DFT results

La$_4$Y$_3$AlO$_{12}$ [P$\bar{1}$] (+2.4% biaxial strain in the (100) plane, other dimensions held) was studied in PET-OMAD-S (machine-learned potential), where its energy difference ΔE with respect to the unstrained lattice equals 14.04 meV/atom and its mean in-plane stress σ$_∥$ (positive = tensile) equals 6.227 GPa. Within PBEsol+SOC, Mn$_6$InGa$_3$Al$_2$ [Cm] is found to have a near-Fermi-level density of states (DOS, window half-width ≈ 0.4 eV) of 0.563 states/eV per atom, a largest on-site spin moment of 2.500 Bohr magnetons and a max. abs. orbital moment on a single atom of 0.022 Bohr magnetons. Within r2SCAN, Pb$_4$SSe$_2$Te [I$\bar{4}$2m] is found to have an effective mass of electrons of 0.46 m₀. Pb$_3$Cd$_2$Te$_5$ [R$\bar{3}$m] was studied in TASK, where its theoretical min. direct gap equals 1.236 eV. MnBi2FeO6 [R-3] was studied in MACE-MPA-0 (machine-learned potential), where its atomic volume equals 12.6 Å3/atom. CeSn [Pm$\bar{3}$m] was studied in r2SCAN, where its magnetic moment equals 0.67 μB per atom. beta1-Ni$_3$Si (+1.2% shear strain between [110] and [001]) was studied in HSE06, where its near-Fermi-level density of states (DOS, window half-width ≈ 0.2 eV) equals 0.329 states/eV per atom, its average electron speed at the Fermi level equals 1.933 10⁵ m/s, its energy difference ΔE with respect to the unstrained lattice equals 0.655 meV/atom and its τ equals 1.673 GPa. PdTe$_2$ [P$\bar{3}$m1] (+0.75% shear strain between [0001] and [1-100]) was studied in OFR2 (remark: doubtful), where its average electron speed at the Fermi level equals 6.124 10⁵ m/s.